{"formula": "VIr2Si", "sg": "P4/mmm, No. 123", "xc": "DFT (r2SCAN)", "electrons per atom (filled shells, Ir 5d)": 8.0, "band centre from the Fermi level (filled shells, Ir 5d) [eV]": -3.92, "electrons per atom (filled shells, V 3d)": 3.8, "band centre from the Fermi level (filled shells, V 3d) [eV]": -1.88, "electrons per atom (filled shells, Si 3p)": 2.8, "band centre from the Fermi level (filled shells, Si 3p) [eV]": -6.26}
{"formula": "CrTa4Se4", "sg": "Pbam", "xc": "r2SCAN+rVV10", "electrons per atom (filled shells, Cr 3d)": 5.1, "band centre from the Fermi level (filled shells, Cr 3d) [eV]": -2.46, "electrons per atom (filled shells, Ta 5d)": 3.9, "band centre from the Fermi level (filled shells, Ta 5d) [eV]": -2.98, "electrons per atom (filled shells, Se 4p)": 4.5, "band centre from the Fermi level (filled shells, Se 4p) [eV]": -3.90}
{"formula": "Ga4Co2FeMn", "sg": "C2/m, No. 12", "xc": "DFT (r2SCAN)", "electrons per atom (filled shells, Mn 3d)": 5.7, "band centre from the Fermi level (filled shells, Mn 3d) [eV]": -2.84, "electrons per atom (filled shells, Fe 3d)": 6.7, "band centre from the Fermi level (filled shells, Fe 3d) [eV]": -2.97, "electrons per atom (filled shells, Co 3d)": 7.9, "band centre from the Fermi level (filled shells, Co 3d) [eV]": -2.28}
{"formula": "Ba2Mg3Pd2", "sg": "C2/m", "xc": "DFT (r2SCAN)", "electrons per atom (filled shells, Ba 5p)": 6.0, "band centre from the Fermi level (filled shells, Ba 5p) [eV]": -14.06, "electrons per atom (filled shells, Pd 4d)": 9.7, "band centre from the Fermi level (filled shells, Pd 4d) [eV]": -2.87}
{"formula": "SnAu6Pd12", "sg": "R-3, No. 148", "xc": "DFT (r2SCAN)", "electrons per atom (filled shells, Pd 4d)": 9.4, "band centre from the Fermi level (filled shells, Pd 4d) [eV]": -2.24, "electrons per atom (filled shells, Au 5d)": 9.7, "band centre from the Fermi level (filled shells, Au 5d) [eV]": -4.01, "electrons per atom (filled shells, Sn 5s)": 1.3, "band centre from the Fermi level (filled shells, Sn 5s) [eV]": -8.28}
{"formula": "C14H11IN2S", "sg": "P-1, No. 2", "xc": "r2SCAN+rVV10", "electrons per atom (filled shells, C 2p)": 2.8, "band centre from the valence band top (filled shells, C 2p) [eV]": -5.16, "electrons per atom (filled shells, H 1s)": 0.7, "band centre from the valence band top (filled shells, H 1s) [eV]": -6.00, "electrons per atom (filled shells, N 2p)": 3.3, "band centre from the valence band top (filled shells, N 2p) [eV]": -5.01}
{"formula": "NpNiTlS3", "sg": "P2_1/m, No. 11", "xc": "DFT (r2SCAN)", "electrons per atom (filled shells, Tl 6s)": 1.9, "band centre from the Fermi level (filled shells, Tl 6s) [eV]": -5.01, "electrons per atom (filled shells, Tl 6p)": 0.8, "electrons per atom (filled shells, Ni 3d)": 8.7, "band centre from the Fermi level (filled shells, Ni 3d) [eV]": -2.18, "electrons per atom (filled shells, Np 6d)": 2.2}
{"formula": "1:2 ordered perovskite barium calcium tantalate", "xc": "DFT (r2SCAN)", "electrons per atom (filled shells, Ba 5p)": 5.9, "band centre from the valence band top (filled shells, Ba 5p) [eV]": -10.67, "electrons per atom (filled shells, Ta 5d)": 2.4, "band centre from the valence band top (filled shells, Ta 5d) [eV]": -3.21, "electrons per atom (filled shells, O 2p)": 5.1, "band centre from the valence band top (filled shells, O 2p) [eV]": -1.77}
{"formula": "Ba2CoP2O8", "sg": "P2_1/c, No. 14", "xc": "r2SCAN+U", "electrons per atom (filled shells, O 2p)": 5.2, "band centre from the valence band top (filled shells, O 2p) [eV]": -3.01}
{"formula": "GeB2O3F2", "sg": "P31m, No. 157", "xc": "r2SCAN+rVV10", "electrons per atom (filled shells, O 2p)": 4.9, "band centre from the valence band top (filled shells, O 2p) [eV]": -4.42, "electrons per atom (filled shells, F 2p)": 5.5, "band centre from the valence band top (filled shells, F 2p) [eV]": -4.22}
{"formula": "C6H4CuN4O2", "sg": "P212121", "xc": "r2SCAN+rVV10", "electrons per atom (filled shells, Cu 3d)": 9.3, "band centre from the valence band top (filled shells, Cu 3d) [eV]": -2.30, "electrons per atom (filled shells, C 2p)": 2.5, "band centre from the valence band top (filled shells, C 2p) [eV]": -5.51, "electrons per atom (filled shells, O 2p)": 4.7, "band centre from the valence band top (filled shells, O 2p) [eV]": -4.36}
{"formula": "C12H8Cu3N14O6", "sg": "P-1, No. 2", "xc": "r2SCAN+rVV10", "electrons per atom (filled shells, N 2p)": 3.1, "band centre from the valence band top (filled shells, N 2p) [eV]": -5.55, "electrons per atom (filled shells, H 1s)": 0.7, "band centre from the valence band top (filled shells, H 1s) [eV]": -6.38}
{"formula": "C20H44N4NiO4P2S4", "sg": "P-1, No. 2", "xc": "r2SCAN+rVV10", "electrons per atom (filled shells, N 2p)": 3.8, "band centre from the valence band top (filled shells, N 2p) [eV]": -6.01, "electrons per atom (filled shells, H 1s)": 0.6, "band centre from the valence band top (filled shells, H 1s) [eV]": -5.71, "electrons per atom (filled shells, Ni 3d)": 8.7, "band centre from the valence band top (filled shells, Ni 3d) [eV]": -0.93}
{"formula": "Al2Cu5", "sg": "Cccm, No. 66", "xc": "DFT (r2SCAN)", "electrons per atom (filled shells, Cu 3d)": 9.7, "band centre from the Fermi level (filled shells, Cu 3d) [eV]": -3.51, "electrons per atom (filled shells, Al 3p)": 2.6, "band centre from the Fermi level (filled shells, Al 3p) [eV]": -3.84}
{"formula": "Ga6NiLa", "sg": "P4/mmm, No. 123", "xc": "DFT (r2SCAN)", "electrons per atom (filled shells, Ga 4s)": 1.0, "band centre from the Fermi level (filled shells, Ga 4s) [eV]": -6.95, "electrons per atom (filled shells, Ga 4p)": 2.1, "band centre from the Fermi level (filled shells, Ga 4p) [eV]": -3.74}
{"formula": "Cu2CeTl2S4", "sg": "C2/m, No. 12", "xc": "DFT (r2SCAN)", "electrons per atom (filled shells, Cu 3d)": 9.7, "band centre from the valence band top (filled shells, Cu 3d) [eV]": -2.13, "electrons per atom (filled shells, S 3p)": 4.7, "band centre from the valence band top (filled shells, S 3p) [eV]": -3.04}
{"formula": "UY2Cs3Se6", "sg": "C2/m, No. 12", "xc": "r2SCAN+rVV10", "electrons per atom (filled shells, Cs 5p)": 6.0, "band centre from the valence band top (filled shells, Cs 5p) [eV]": -10.15, "electrons per atom (filled shells, Y 4d)": 1.7, "electrons per atom (filled shells, U 6d)": 1.9, "electrons per atom (filled shells, U 5f)": 3.2, "band centre from the valence band top (filled shells, U 5f) [eV]": -0.15}
{"formula": "Bi2AuRhBa", "sg": "P2_1/m, No. 11", "xc": "r2SCAN+rVV10", "electrons per atom (filled shells, Bi 6s)": 1.8, "band centre from the Fermi level (filled shells, Bi 6s) [eV]": -11.16, "electrons per atom (filled shells, Bi 6p)": 3.6, "band centre from the Fermi level (filled shells, Bi 6p) [eV]": -2.97}
{"formula": "Ga2PdZr", "sg": "Pnma, No. 62", "xc": "DFT (r2SCAN)", "electrons per atom (filled shells, Zr 4d)": 3.0, "band centre from the Fermi level (filled shells, Zr 4d) [eV]": -2.45, "electrons per atom (filled shells, Pd 4d)": 9.2, "band centre from the Fermi level (filled shells, Pd 4d) [eV]": -3.90, "electrons per atom (filled shells, Ga 4s)": 1.0, "band centre from the Fermi level (filled shells, Ga 4s) [eV]": -7.30}
{"formula": "PtMnTe4", "sg": "C2/m, No. 12", "xc": "r2SCAN+rVV10", "electrons per atom (filled shells, Mn 3d)": 5.5, "band centre from the Fermi level (filled shells, Mn 3d) [eV]": -3.46, "electrons per atom (filled shells, Pt 5d)": 8.9, "band centre from the Fermi level (filled shells, Pt 5d) [eV]": -4.19, "electrons per atom (filled shells, Te 5s)": 1.9, "band centre from the Fermi level (filled shells, Te 5s) [eV]": -11.68}
{"formula": "Sn3PtK", "sg": "I4mm, No. 107", "xc": "DFT (r2SCAN)", "electrons per atom (filled shells, Sn 5p)": 2.6, "band centre from the Fermi level (filled shells, Sn 5p) [eV]": -2.86}
{"formula": "Ti3InC2", "sg": "P63/mmc", "xc": "DFT (r2SCAN)", "electrons per atom (filled shells, C 2p)": 3.4, "band centre from the Fermi level (filled shells, C 2p) [eV]": -3.35}
{"formula": "SnIn5Mg8", "sg": "I-4, No. 82", "xc": "DFT (r2SCAN)", "electrons per atom (filled shells, In 5s)": 1.6, "band centre from the Fermi level (filled shells, In 5s) [eV]": -5.45, "electrons per atom (filled shells, In 5p)": 3.0, "band centre from the Fermi level (filled shells, In 5p) [eV]": -2.56, "electrons per atom (filled shells, Sn 5s)": 1.8, "band centre from the Fermi level (filled shells, Sn 5s) [eV]": -7.11}
{"formula": "C8H24MnN2Se10Sn4", "sg": "I-4", "xc": "r2SCAN+rVV10", "electrons per atom (filled shells, Se 4p)": 4.6, "band centre from the valence band top (filled shells, Se 4p) [eV]": -2.27}
{"formula": "CaNa2P4O12", "sg": "P4/nbm, No. 125", "xc": "DFT (r2SCAN)", "electrons per atom (filled shells, P 3p)": 1.1, "band centre from the valence band top (filled shells, P 3p) [eV]": -5.50, "electrons per atom (filled shells, O 2p)": 5.1, "band centre from the valence band top (filled shells, O 2p) [eV]": -2.65}
{"formula": "Pu3UBa4O12", "sg": "P-1, No. 2", "xc": "r2SCAN+U", "electrons per atom (filled shells, Ba 5p)": 5.9, "band centre from the valence band top (filled shells, Ba 5p) [eV]": -13.43, "electrons per atom (filled shells, U 6d)": 1.6, "band centre from the valence band top (filled shells, U 6d) [eV]": -5.13, "electrons per atom (filled shells, U 5f)": 2.6, "band centre from the valence band top (filled shells, U 5f) [eV]": -2.80}
{"formula": "La12Pd5Sn", "sg": "Immm", "xc": "DFT (r2SCAN)", "electrons per atom (filled shells, Sn 5s)": 1.4, "band centre from the Fermi level (filled shells, Sn 5s) [eV]": -7.23, "electrons per atom (filled shells, Sn 5p)": 3.0, "band centre from the Fermi level (filled shells, Sn 5p) [eV]": -1.88}
{"formula": "scandium bromide (ScBr3)", "sg": "R-3, No. 148", "xc": "r2SCAN+rVV10", "electrons per atom (filled shells, Sc 3d)": 1.5, "electrons per atom (filled shells, Br 4p)": 5.4, "band centre from the valence band top (filled shells, Br 4p) [eV]": -1.53}
{"formula": "AuZr4C2", "sg": "Cmcm, No. 63", "xc": "DFT (r2SCAN)", "electrons per atom (filled shells, Zr 4d)": 2.9, "band centre from the Fermi level (filled shells, Zr 4d) [eV]": -2.33, "electrons per atom (filled shells, Au 5d)": 9.4, "band centre from the Fermi level (filled shells, Au 5d) [eV]": -5.49, "electrons per atom (filled shells, C 2p)": 3.3, "band centre from the Fermi level (filled shells, C 2p) [eV]": -2.84}
{"formula": "Ag5MgSbO6", "sg": "P-31c", "xc": "DFT (r2SCAN)", "electrons per atom (filled shells, Ag 4d)": 9.8, "band centre from the valence band top (filled shells, Ag 4d) [eV]": -3.29, "electrons per atom (filled shells, Sb 5s)": 0.7, "band centre from the valence band top (filled shells, Sb 5s) [eV]": -8.85, "electrons per atom (filled shells, Sb 5p)": 1.1, "band centre from the valence band top (filled shells, Sb 5p) [eV]": -5.49}
{"formula": "ZnSr2SbS5", "sg": "Cmc2_1, No. 36", "xc": "DFT (r2SCAN)", "electrons per atom (filled shells, Zn 3d)": 10, "band centre from the Fermi level (filled shells, Zn 3d) [eV]": -6.53, "electrons per atom (filled shells, Sb 5s)": 1.7, "band centre from the Fermi level (filled shells, Sb 5s) [eV]": -9.21, "electrons per atom (filled shells, Sb 5p)": 2.4, "electrons per atom (filled shells, S 3p)": 5.0}
{"formula": "Na2ZnFe(PO4)2", "sg": "P21/c", "xc": "r2SCAN+U", "electrons per atom (filled shells, Zn 3d)": 10, "band centre from the valence band top (filled shells, Zn 3d) [eV]": -5.55, "electrons per atom (filled shells, Fe 3d)": 6.2, "band centre from the valence band top (filled shells, Fe 3d) [eV]": -3.05, "electrons per atom (filled shells, P 3p)": 1.1, "band centre from the valence band top (filled shells, P 3p) [eV]": -6.48}